formula & system & method & remark & ΔG$_{r}$ (T = 25 °C, p$_{i}$ = 1 bar for every gas) [eV] & ΔG$_{r}$ (T = 400 °C, p$_{i}$ = 1 bar for every gas) [eV] & ΔG$_{r}$ (T = 900 °C, p$_{i}$ = 1 bar for every gas) [eV] \\
\hline
WO$_{3}$ in the amorphous state & reaction W-O + HBr → W-Br + H-O of one molecule with one W-O bond, at one 1.76 Å bond picked for a low product, with the attacked W bonded to 5 O, and the leaving O to 2 W at an angle of 126° to the bond & r²SCAN+rVV10 & this method missed its lab check on reaction energies; a learned potential made the glass; its cells are open ones, with large voids; the search is unsure in glasses with a metal; the molecule splits at another bond first & -0.68 & -0.10 & 0.66 \\
La$_{2}$Hf$_{2}$O$_{7}$ in the amorphous state & reaction La-O + NH3 → La-NH2 + H-O of one molecule with one La-O bond, at one 2.41 Å bond picked for a low transition state and for a low product, with the attacked La bonded to 6 O, and the leaving O to 1 Hf and 2 La at angles of 86° and 117° to the bond & r²SCAN+rVV10 & this method missed its lab check on reaction energies; a learned potential made the glass; other bonds change too; the search is unsure in glasses with a metal; the energy may include a settling of the glass & 0.30 & 0.90 & 1.65 \\